Calculated properties

crystal & system & method & remark & segregation energy ΔE$_{seg}$ from a bulk Ru substitutional site (negative if bound) [eV] \\
\hline
hcp-Ru STGB (20$\bar{2}$1)[1$\bar{2}$10] with Ag solute & substituting on the most compressed Ru site, one solute atom per 0.72 nm² & r2SCAN & this method missed its lab check & -0.22 \\